| Crystal | Case | Functional | Remark | Result |
|---|---|---|---|---|
| amorphous Si$_{3}$N$_{4}$ functionalized with NH$_{2}$ (4.3/nm²) and NH (4.3/nm²) | etch step (*N)SiF3 + HCl(g) → *NH + SiClF3(g) (HCl breaking the last Si-N back bond; once the site has reacted with 2 HF), at the Si atom initially coordinated to three F at 1.58, 1.58 and 1.58 Å and one N at 1.67 Å, breaking the 1.67 Å bond, 1.16 nm² supercell | RPBE//r2SCAN+rVV10 | r2SCAN+rVV10 missed its lab check on barriers; its edge-sharing tetrahedra may be unusually reactive; one patch of a glass that a learned potential made; one site of one small amorphous model; the surface is metastable, as it has a lower form | forward barrier from the adsorbed state 0.74 eV; transition-state energy relative to the separated reactants 0.78 eV; reverse barrier from the adsorbed products 0.61 eV; overall barrier height (greatest energy of any state above any preceding one, desorption steps included) 0.87 eV |
| low-cristobalite SiO$_{2}$(101) with 4.9 single silanol groups per square nanometre | reaction O-ZrCl3* + H2O + H2O → O-ZrCl2(OH)* + HCl + H2O (co-reactant's ligand exchange; following O-H* + ZrCl4 → O-ZrCl3* + HCl; the grafted Zr is bonded to one O and one OH of the surface), in-plane supercell area 1.63 nm² | r2SCAN+rVV10 | this method missed its lab check on barriers | E$_{a}$ (relative to the adsorbed state) 1.35 eV; transition-state energy relative to the separated reactants -0.56 eV; reverse barrier from the adsorbed products 0.18 eV; overall kinetic barrier for reaction and desorption (largest cumulative climb between any state and a later one) 2.17 eV |